second transition state in the aqueous cleavage of the Si-O bond of Si(OH)2-O in the ring Si(OH)2O(SiH2O)4 (a cluster model of SiO2) by HF2⁻ with NH4⁺, 3 further explicit waters, etchant at 1 mol/L, its parts already together, associative path; at this point: H transfer by ωB97M-V/SMD//B3LYP-D4 → Si-O Wiberg bond order (bond to the leaving group) 0.41, intrinsic atomic orbital charge on the central Si 1.90 e, intrinsic atomic orbital charge on the leaving O -0.92 e
hydroxylated rutile SnO2(110), with 4.7 terminal OH and 4.7 bridging OH per nm², surface Sn atom (bonded to 5 O, and to O of the adsorbate; 2.0 Å below the adsorbate-free surface's top heavy atom) beside the adsorbed product of the step OH* + CF3COOH → O2CCF3* + H2O, coverage 0.78 per nm² by r2SCAN ΔSCF on r2SCAN+rVV10 geometries (remark: its lab check passed, but had no case like this; the product may have lower forms) → core-level Sn 3d5/2 binding-energy shift (relative to the substrate's own line) 0.31 eV, initial-state part of the Sn 3d5/2 shift (relative to the substrate's own line) 0.17 eV, final-state (screening) part of the Sn 3d5/2 shift (relative to the substrate's own line) 0.14 eV
gaseous Mo(acac)2, name: bis(acetylacetonato)molybdenum by binary-encounter-Bethe (BEB) theory on G0W0 levels//ωB97X-D3(BJ) (remark: not checked against measurements) → peak total electron-impact ionization cross section 39.2 Å², electron energy at the peak of the ionization cross section 76 eV
reaction Ru(cymene)(chd)* → Ru(chd)* + cymene* on Ru(10-11), chd: 1,3-cyclohexadiene, cymene: p-cymene by harmonic transition-state theory on rev-vdW-DF2 (remark: this method missed its lab check on barriers; an adsorbate's ring lies on the surface, and has nearly left its metal; the program warned about an electronic state; the path may rise further; only an estimate, as no saddle converged) → log10 of the backward rate constant in s⁻¹ (300 °C, per site at unit coverages) -29.1
reaction Ir(C2H4)2(acac)* → Ir(C2H4)(acac)* + C2H4* on Ir(211) precovered with 7.7 NH per nm², 1.82 nm² cell, acac: acetylacetonate by rev-vdW-DF2 (remark: this method missed its lab check on clean surfaces' barriers; the barrier may be far too high, as the path may not begin at the reactant's lowest pose; any barrier to entering the layer is left out) → energy of the transition state relative to the gas-phase reactant -0.75 eV
a-Al2O3/a-InGa3Zn2O8 stack, O atom (bonded to 1 H at 1.00 Å, 1 Al at 1.74 Å and 1 In at 2.13 Å; bonded to the added H; 2.1 Å into the amorphous InGa3Zn2O8 from the interface) at N on O's site with added H (charge +6; 1.6 Å into the amorphous InGa3Zn2O8 from the interface) in a stack by HSE06 ΔSCF (remark: atoms' shifts narrowly missed their lab check; one small model of the interface; includes a wider rearrangement of the stack; an unsure alignment) → core-level O 1s binding-energy shift (relative to the same atom without the defect) 2.58 eV
adsorbate-free Cu(111), C atom (in C5H5; bonded to H and 2 C, and to Cu of the surface; one of 5 alike) of reacted LaCp3 (split into C10H10La (on Cu) and C5H5 (on Cu)), areal coverage of 1.14 per square nanometer by RPBE ΔSCF on r2SCAN+rVV10 geometries (remark: its lab check passed, but had no case like this; other products may be lower) → core-level C 1s binding energy (from the Fermi level, calibrated to one measured line) 284.26 eV
amorphous In-Ga-Zn-O (In:Ga:Zn = 3:1:2), O atom (bonded to 1 In and 2 Ga; 3.21 Å from the defect) at interstitial H (charge +1; as a hydroxyl; nearest metals Zn at 2.4 Å, Zn at 2.5 Å, Zn at 2.7 Å, Zn at 2.8 Å and Ga at 3.1 Å) by DFT (r2SCAN) (remark: such values missed their lab check; a learned potential made the glass) → quadrupole coupling C_Q of ¹⁷O 5.69 MHz, field-gradient asymmetry η 0.38
an extra W atom in organosilicate glass (SiCOH) with CH2 as a quarter of its bridges, charge +1, mean over cells by HSE06 on r2SCAN geometries (remark: not checked against measurements; the glass is a bond-switching model; a lower path may be missing; charge or spin leaves the guest in some cells; an electronic state is unsure; a saddle is unconfirmed) → barrier to migrate 10 Å from its lowest site 4.17 eV
otherwise H-covered Ge(110), loss peak (mostly the Ge-H stretch of GeH bonded to three Ge) in the infrared difference spectrum (after less before, reacting groups only, field normal to the surface, 20 cm-1 line width) of the step SiH3CH3(g) → SiH2CH3* + H* (at two bonded surface atoms (bare Ge and bare Ge)), 1.4 nm² cell by r2SCAN+rVV10 (remark: not checked against measurements; the product may have lower forms) → infrared intensity lost (per cell, as that of one line of the same height) 13 km/mol
SiO2(101) (α-cristobalite, single SiOH: 4.9 nm⁻²), C atom (in C6H18HfN3OZn; bonded to 3 H and N; one of 6 alike) of the adsorbed product of the step Zn-O-H* + Hf(NMe2)4 → Zn-O-Hf(NMe2)3* + HNMe2 (earlier: ZnMe2 binds at O-H and loses Me as CH4, then H2O replaces the grafted group's Me with OH, releasing CH4), areal coverage of 0.61 per square nanometer by HSE06 ΔSCF on r2SCAN+rVV10 geometries (remark: not checked against measurements; the product may have lower forms) → core-level C 1s binding-energy shift (relative to C bonded to 3 H and N in gaseous Hf(NMe2)4, a mean over 8 such atoms) 0.66 eV
O3/GaSb(110) adsorption system with a bare substrate, adsorbed as the whole molecule, 0.63 per square nanometre by r2SCAN+rVV10 (remark: at best metastable, as a reacted form is lower in r2SCAN+rVV10; a bond of the surface opens) → shortest bond from adsorbate O to surface Ga 1.92 Å, largest change in O-O bond length on adsorption 0.235 Å